Simulation summary

Crystal	Functional	Remark	Energy of the sextet relative to the doublet [kJ/mol]
gaseous Mn(C5Me5)2	PBE0-D3(BJ)	-	18.2
gaseous Mn(iPrCp)2	r2SCAN-D4//PBE0-D3(BJ)	a ground state's spin is unsure	33.5